Computed values

MoWGe₂Si₂ [C2/m] (SL with (m, n) = (2, 2)) was studied in DFT-LDA, where its mean interatomic distance between tungsten and its 10 nearest neighbouring atoms equals 2.645 Å and its mean interatomic distance between molybdenum and its 10 nearest neighbouring atoms equals 2.642 Å.